DFT results

r²SCAN predicts that an O atom (bonded to 2 In, 1 Ga and 1 Zn; 3.49 Å from the defect) at an O vacancy (charge +2; the missing O was bonded to 2 Ga and 1 Zn; nearest metals Zn at 2.0 Å, Ga at 2.2 Å, Ga at 2.3 Å, Ga at 2.5 Å and Ga at 3.3 Å) in amorphous In-Ga-Zn oxide (In:Ga:Zn = 2:1:1) (remark: such values missed their lab check; a learned potential made the glass) has a ¹⁷O quadrupole coupling constant (C_Q) of 2.26 MHz and an electric-field-gradient (EFG) asymmetry η of 0.45. r²SCAN gives an O atom (bonded to 1 In, 1 Ga and 2 Zn; to 1 In, 1 Ga and 1 Zn without the defect; 3.69 Å from the defect) at an O vacancy holding one H (charge +1; as H on metal; the missing O was bonded to 1 In, 1 Ga and 2 Zn; nearest metals Zn at 1.7 Å, Zn at 1.8 Å, Ga at 2.1 Å, In at 3.0 Å and Zn at 3.2 Å) in InGaZnO4 quenched into the amorphous state at 3 K ps⁻¹ (remark: such values missed their lab check; a learned potential made the glass; includes a lasting rearrangement of the glass) a ¹⁷O quadrupole coupling constant (C_Q) of 1.94 MHz and an electric-field-gradient (EFG) asymmetry η of 0.38. LAK on r2SCAN geometries gives an O atom (neighbours Ga at 1.89 Å (which has 4 O), Zn at 1.97 Å (4 O), In at 2.13 Å (5 O), In at 2.21 Å (5 O); 2.91 Å from the defect) at an O vacancy (charge +2; the missing O was bonded to 1 In, 1 Ga and 2 Zn; nearest metals Zn at 2.1 Å, In at 2.5 Å, Ga at 2.6 Å, Zn at 2.7 Å and Zn at 3.5 Å) in amorphous InGaZnO_x (In/Ga/Zn molar ratio 4/2/3) (remark: such values missed their lab check; a learned potential made the glass; includes a lasting rearrangement of the glass) a ¹⁷O quadrupole coupling constant (C_Q) of 1.27 MHz and an electric-field-gradient (EFG) asymmetry η of 0.71. HSE06 on r2SCAN geometries gives an O atom (bonded to 1 In and 2 Ga; 2.91 Å from the defect) at an O vacancy holding one H (charge -1; as H on metal; the missing O was bonded to 1 Ga and 3 Zn; nearest metals Ga at 1.6 Å, Zn at 1.6 Å, Ga at 2.0 Å, Ga at 3.2 Å and Ga at 3.3 Å) in amorphous In-Ga-Zn oxide (In:Ga:Zn = 1:3:2) (remark: such values missed their lab check; a learned potential made the glass; it may ionize in a larger cell; metals trap two of the electrons, and in HSE06 such forms are almost never as stable as charge +1; the sign means little, as η is near 1) a ¹⁷O quadrupole coupling constant (C_Q) of 4.65 MHz. r²SCAN predicts that an O atom (bonded to 1 In, 1 Ga and 1 Zn; 3.62 Å from the defect) at interstitial H (charge -1; as a hydroxyl; nearest metals Ga at 2.4 Å, Zn at 2.6 Å, In at 2.7 Å, In at 2.7 Å and Zn at 3.0 Å) in amorphous InGaZnO_x (In/Ga/Zn molar ratio 1/3/6) (remark: such values missed their lab check; a learned potential made the glass; metals trap two of the electrons, and in HSE06 such forms are almost never as stable as charge +1) has a ¹⁷O quadrupole coupling constant (C_Q) of 3.61 MHz and an electric-field-gradient (EFG) asymmetry η of 0.83. r²SCAN gives an O atom (bonded to 3 In and 1 Zn; to 2 In and 1 Zn without the defect; 3.56 Å from the defect) at an O vacancy (charge 0; the missing O was bonded to 3 In and 1 Zn; nearest metals Zn at 1.6 Å, In at 1.9 Å, In at 2.5 Å, In at 2.9 Å and In at 3.1 Å) in amorphous InGaZnO_x (In/Ga/Zn molar ratio 3/1/2) (remark: such values missed their lab check; a learned potential made the glass; it may ionize in a larger cell) a ¹⁷O quadrupole coupling constant (C_Q) of 2.04 MHz and an electric-field-gradient (EFG) asymmetry η of 0.40. HSE06 on r2SCAN geometries gives an O atom (bonded to 2 In and 1 Zn at 1.95 to 2.14 Å) in amorphous InGaZnO_x (In/Ga/Zn molar ratio 5/1/3) (quenched structure 2, no defects) (remark: such values missed their lab check; a learned potential made the glass) a ¹⁷O quadrupole coupling constant (C_Q) of 4.74 MHz. LAK on r2SCAN geometries predicts that an O atom (bonded to 1 Ga and 3 Zn at 1.96 to 2.02 Å) in Ga-Zn-O in the amorphous phase (Ga:Zn at. ratio 2:1) (quenched structure 2, no defects) (remark: such values missed their lab check; a learned potential made the glass) has a ¹⁷O quadrupole coupling constant (C_Q) of 3.11 MHz. HSE06 on r2SCAN geometries gives an O atom (bonded to 2 In and 1 Zn; 3.35 Å from the defect) at interstitial H (charge -1; as H on metal; nearest metals Zn at 1.7 Å, In at 1.8 Å, In at 3.1 Å, Zn at 3.1 Å and In at 3.3 Å) in amorphous In-Zn oxide (In:Zn = 1:1) (remark: such values missed their lab check; a learned potential made the glass; usually not the lowest form at this charge; includes a lasting rearrangement of the glass) a ¹⁷O quadrupole coupling constant (C_Q) of 5.13 MHz. r²SCAN predicts that an O atom (bonded to 2 In and 2 Zn; 3.89 Å from the defect) at an O vacancy holding two H (charge +2; as one H on metal and a hydroxyl; the missing O was bonded to 1 In and 3 Zn; nearest metals Zn at 2.0 Å, Zn at 2.3 Å, Zn at 2.4 Å, In at 2.4 Å and Zn at 3.2 Å) in In-Zn-O in the amorphous phase (In:Zn at. ratio 1:3) (remark: such values missed their lab check; a learned potential made the glass) has a ¹⁷O quadrupole coupling constant (C_Q) of 3.69 MHz and an electric-field-gradient (EFG) asymmetry η of 0.49. r²SCAN predicts that an O atom (bonded to 4 In; 3.21 Å from the defect) at interstitial H (charge -1; as H on metal; nearest metals In at 1.8 Å, In at 1.9 Å, In at 3.2 Å, In at 3.3 Å and In at 3.4 Å) in a-In2O3 (remark: such values missed their lab check; a learned potential made the glass; usually not the lowest form at this charge; includes a lasting rearrangement of the glass) has a ¹⁷O quadrupole coupling constant (C_Q) of -3.38 MHz and an electric-field-gradient (EFG) asymmetry η of 0.40. r2SCAN with semicore states gives an O atom (bonded to 3 Ga at 1.86 to 1.94 Å) (the 2nd highest in coupling of 3 such) in a-Ga2O3 (quenched structure 2, no defects) (remark: such values missed their lab check; a learned potential made the glass) a ¹⁷O quadrupole coupling constant (C_Q) of 5.77 MHz.